First-principles data

With LDA + Landauer transport, we obtain for Co at the symmetric (10-12)[1-210] tilt GB in Ru (hcp) (occupying Ru lattice sites, 2.92 solutes per nm²) (remark: the same calculation in r2SCAN missed its lab check on pure metals' clean boundaries; what a magnetic solute adds depends strongly on the functional; the functionals differ on the solute's moment; may not be converged; its magnetic state is unsure) a specific resistance added to the clean boundary's of -0.045 fΩ m², a specific resistance of 0.494 fΩ m², a mean electron reflection probability of 46.2 % and a Landauer conductance per area of 0.9344 ×10¹⁵ S/m².
With LAK + Landauer transport, we obtain for the S-on-Al substitutional defect at a CsCl-type NiAl Σ5 (210)[001] symmetric tilt CSL boundary (segregant areal density 1.36 nm^-2) (remark: the same calculation in r2SCAN missed its lab check on pure metals' clean boundaries; may not be converged) a specific resistance added to the clean boundary's of -0.011 fΩ m², a specific resistance of 0.840 fΩ m², a mean electron reflection probability of 46.0 % and a Landauer conductance per area of 0.5474 ×10¹⁵ S/m².
Calculations on C at the Σ9 symmetric tilt GB in bcc Mo with boundary plane (221) and tilt axis [1-10] (interstitial solute, 1.12×10¹⁴ atoms/cm²) with LAK + Landauer transport (remark: the same calculation in r2SCAN missed its lab check on pure metals' clean boundaries; may not be converged) yield a specific resistance added to the clean boundary's of -0.018 fΩ m², a specific resistance of 0.927 fΩ m², a mean electron reflection probability of 51.6 % and a Landauer conductance per area of 0.5570 ×10¹⁵ S/m².
With PBEsol + Landauer transport, we obtain for interstitial C at the asymmetric 52.2° grain boundary (3 -4 0)/(2 -11 10) (Σ75) in fcc Ir (site ranked 1 of 160 from the most stable by a learned potential, 0.9 solute atoms per nm²) (remark: the same calculation in r2SCAN missed its lab check on pure metals' clean boundaries) a specific resistance added to the clean boundary's of 0.021 fΩ m², a specific resistance of 0.594 fΩ m², a mean electron reflection probability (incident from the (3 -4 0) grain) of 55.2 %, a mean electron reflection probability (incident from the (2 -11 10) grain) of 54.5 % and a Landauer conductance per area of 0.9234 ×10¹⁵ S/m².
With r2SCAN + Landauer transport, we obtain for Si substituting for Al at the (211) twin boundary in θ-CuAl2 (segregant areal density 2.71 nm^-2) (remark: this method missed its lab check on pure metals' clean boundaries; may include another fault beside the boundary; may not be converged) a specific resistance added to the clean boundary's of 0.049 fΩ m², a specific resistance of 0.963 fΩ m², a mean electron reflection probability of 47.8 % and a Landauer conductance per area of 0.4963 ×10¹⁵ S/m².
With PBEsol+SOC + Landauer transport, we obtain for P at the [1-10]-tilt Σ3 (111) symmetric grain boundary in bcc W (interstitial solute, 5.75×10¹⁴ atoms/cm²) (remark: the same calculation in r2SCAN missed its lab check on pure metals' clean boundaries; the solute changed the boundary's structure; the functionals differ widely on the added resistance; may not be converged) a specific resistance added to the clean boundary's of 0.43 fΩ m², a specific resistance of 1.87 fΩ m², a mean electron reflection probability of 59.8 % and a Landauer conductance per area of 0.3191 ×10¹⁵ S/m².
With LAK + Landauer transport, we obtain for Ti at the Σ7 (321)[-111] symmetric tilt grain boundary in fcc Cu (substituting for Cu, 1.05 solute atoms per nm²) (remark: the same calculation in r2SCAN missed its lab check on pure metals' clean boundaries; may not be converged) a specific resistance added to the clean boundary's of 0.123 fΩ m², a specific resistance of 0.286 fΩ m², a mean electron reflection probability of 24.6 % and a Landauer conductance per area of 0.8607 ×10¹⁵ S/m².
Calculations on the asymmetric 61.9° (1 -5 5)/(-7 -1 1) Σ17 CSL boundary in CoSi2 (CaF2 structure) decorated with O interstitials (77 sites prescreened with a machine-learned potential, this one at rank 41 from the most stable, 0.99 solute atoms per square nanometre) with LAK + Landauer transport (remark: the same calculation in r2SCAN missed its lab check on pure metals' clean boundaries; may depend on the cell's size; may not be converged) yield a specific resistance added to the clean boundary's of 0.38 fΩ m², a specific resistance of 3.46 fΩ m², a mean electron reflection probability (incident from the (1 -5 5) grain) of 73.4 %, a mean electron reflection probability (incident from the (-7 -1 1) grain) of 73.0 % and a Landauer conductance per area of 0.2114 ×10¹⁵ S/m².
With LAK + Landauer transport, we obtain for the L1_2-Al3Sc Σ5(310)[001] STGB with interstitial H (segregant areal density 1.89 nm^-2) (remark: the same calculation in r2SCAN missed its lab check on pure metals' clean boundaries; may not be converged) a specific resistance added to the clean boundary's of 0.13 fΩ m², a specific resistance of 1.94 fΩ m², a mean electron reflection probability of 52.9 % and a Landauer conductance per area of 0.2721 ×10¹⁵ S/m².
With r2SCAN + Landauer transport, we obtain for Mn substituting for Al at the Σ3 (111)[1-10] symmetric tilt grain boundary in CsCl-type RuAl (segregant areal density 1.62 nm^-2) (remark: this method missed its lab check on pure metals' clean boundaries; the solute hardly binds there; the solute's site lies off the boundary plane; what a magnetic solute adds depends strongly on the functional; may not be converged) a specific resistance added to the clean boundary's of 0.12 fΩ m², a specific resistance of 1.63 fΩ m², a mean electron reflection probability of 69.3 % and a Landauer conductance per area of 0.4262 ×10¹⁵ S/m².
With r2SCAN + Landauer transport, we obtain for N at the Σ5 (210)[001] symmetric tilt grain boundary of Rh (fcc) (interstitial solute, 6.19×10¹⁴ atoms/cm²) (remark: this method missed its lab check on pure metals' clean boundaries; may not be converged) a specific resistance added to the clean boundary's of 0.314 fΩ m², a specific resistance of 0.623 fΩ m², a mean electron reflection probability of 59.5 % and a Landauer conductance per area of 0.9547 ×10¹⁵ S/m².
Calculations on C substituting for Si at the (131) twin boundary in C54 TiSi2 (1.37 solutes/nm², a < b < c setting) with LAK + Landauer transport (remark: the same calculation in r2SCAN missed its lab check on pure metals' clean boundaries; may not be converged) yield a specific resistance added to the clean boundary's of -0.21 fΩ m², a specific resistance of 1.70 fΩ m², a mean electron reflection probability of 51.6 % and a Landauer conductance per area of 0.3037 ×10¹⁵ S/m².